Simulation summary

At the r²SCAN level, CsNa3Li12Ge4O16 in I4/m shows a strongest Raman line of 767 cm-1, a strongest Raman line percent of area of 39, a strongest Raman line efficiency of 75 ×10⁻⁹ per cm per sr, a total Raman efficiency of 190 ×10⁻⁹ per cm per sr and a mean electronic permittivity of 2.79.
At the r2SCAN with spin–orbit coupling level, TlCu2TaS4 in Ama2 shows a undoped conductivity over relaxation time (900 K) of 0.00022 ×10¹⁸ per Ω m s.